ordered InP0.8Sb0.2 (R3m, rhombohedral), +1% biaxial strain in the (11-20) plane; PBEsol; volume: 27.4 Å³ per atom
ordered KCl0.5I0.5 (R-3m, rhombohedral); MACE-MPA-0 (machine-learned potential); volume: 38.8 Å³ per atom
InBN2 (P-6m2); vdW-DF-C09 (remark: doubtful: it relaxed to a cell whose proportions differ from the given one's by over 8%); volume: 11.4 Å³ per atom
SnHf5N6 (C2/m, monoclinic); MACE-MPA-0 (machine-learned potential); volume: 12.1 Å³ per atom